DFT results

(111) surface of aluminum, initially bare, with 10.9 fluorine atoms added per square nanometer, recoil ejection of F from the surface, 0.83 nm² slab at 0 K, outermost F launched along the outward normal, 1 bond to substrate Al by r2SCAN meta-GGA → bond length d_F–Al to the substrate before the impulse 1.64 Å, pre-recoil Bader charge Q_B of the F that receives the kick -0.83 e, mean Bader charge on the bonded Al neighbors before the kick 2.54 e